Simulation summary

Formula & Case & Functional & Remark & Adsorption energy (negative if bound) [eV] \\
\hline
HF adsorbed on α-cristobalite SiO2(101) with 4.9 Cl per nm² & coverage 0.61 per nm², intact & r2SCAN+rVV10 & not checked against measurements & -0.28 \\
MoCl5 on AlN(0001), top Al atoms three-quarters NH2-terminated and one-quarter NH3-terminated & molecular adsorption, coverage 1.00 nm⁻² & RPBE-D3//r2SCAN+rVV10 & not checked against measurements; the gap nearly closes, so it's sensitive to the cell and method; the slab has an unscreened polarization field; at best metastable, as a reacted form is lower in r2SCAN+rVV10 & -0.75 \\
H2Se adsorbed on Ir(111), with a quarter layer of O in fcc hollows (2×2) & coverage 0.98 per nm², intact & r2SCAN+rVV10 & not checked against measurements & -1.55 \\
(3-dimethylaminopropyl)dimethylindium adsorbed on bare bixbyite In2O3(111) & molecular adsorption, coverage 0.56 nm⁻² & rev-vdW-DF2//r2SCAN+rVV10 & not checked against measurements; partly dissociated, with a bond stretched by over 18%; electrons probably enter the slab's conduction band, so it's sensitive to the cell and method; a lower structure may have been missed & -2.81 \\